According to HSE, RbFrSeS₃ (space group Cm) (remark: doubtful: it includes the strain energy of another functional's geometry) has an energy of mixing from FrRbSe4 and FrRbS4 in the C2/m structure of 12.05 meV/atom. At the r²SCAN-L level, RuCa₂N₂ (space group I4/mmm) shows a formation energy of -0.73 eV/atom.